DFT results

| crystal | space group | system | theory | remark | result | experiment |
|---|---|---|---|---|---|---|
| MgBeGe<sub>2</sub>As<sub>4</sub> | I-4, No. 82 | - | rSCAN | - | enthalpy of formation -0.3 eV/atom | - |
| Ba2YAu5S6 | C2/m | - | WC | doubtful: it includes the strain energy of another functional's geometry | enthalpy of formation -0.9 eV/atom | - |
| Al<sub>3</sub>B<sub>2</sub>As<sub>5</sub> | R3m, No. 160 | - | optB86b-vdW | - | average volume per atom 19 Å3/atom | - |
| BaCaCu4Si4N2 | Cmmm | - | LAK | - | electronic DOS in a window of about ±0.4 eV centered on the Fermi energy 0.284 states/eV per atom | - |
| BiGaSeTe<sub>2</sub> | R-3m, No. 166 | - | LDA | doubtful: it includes the strain energy of another functional's geometry | enthalpy of formation -0.2 eV/atom | - |
| VAgGa<sub>2</sub> | P4/mmm, No. 123 | - | AM05 | - | enthalpy of formation -0.1 eV/atom | - |
| ordered Sn<sub>0.5</sub>Si<sub>0.125</sub>Ge<sub>0.375</sub> | P3m1, No. 156 | - | PBEsol | - | average volume per atom 28 Å3/atom | - |
| post-perovskite MgGeO<sub>3</sub> | - | biaxial ε<sub>∥</sub> = -1%, (010) plane | r2SCAN | - | lowest optical-branch frequency at the BZ center (negative for an imaginary mode) 128.4 cm^-1; average electronic part of the relative permittivity 3.612; directionally averaged long-wavelength refractive index 1.901 | unstrained MgGeO3 (phase not stated): refractive index = 1.759 (at 589 nm, greatest principal value) |